DFT results

* Zn$_3$LaAl$_8$ (P3m1): DFT-PBEsol density of states N(E) averaged over approximately E$_F$ ± 0.4 eV 0.449 states/eV per atom